{"formula": "AgCuIn₂S₄ (101) surface", "sg": "I4̄, tetragonal", "case": "outermost layer Ag, subsurface S, from the bulk band edges", "xc": "hybrid DFT (HSE06)", "ionization potential (IP) [eV]": 5.94}